Computed values

According to ωB97M-V//ωB97X-D3(BJ), gaseous MoCpF2⁺ (cation of: (cyclopentadienyl)difluoromolybdenum) (remark: a ground state's spin is unsure) has a ground-state spin multiplicity of 3.
At the ωB97M-V//ωB97X-D3(BJ) level, gaseous Ru(chd)(CO)⁺ (cation of: carbonyl(1,3-cyclohexadiene)ruthenium) shows a ground-state spin multiplicity of 2.
According to ωB97M-V//ωB97X-D3(BJ), gaseous W(NtBu)(NMe2) (name: (tert-butylimido)(dimethylamido)tungsten) (remark: a ground state's spin is unsure) has a ground-state spin multiplicity of 4.
According to ωB97M-V//PBE0-D3(BJ), gaseous TiCl has a ground-state spin multiplicity of 4.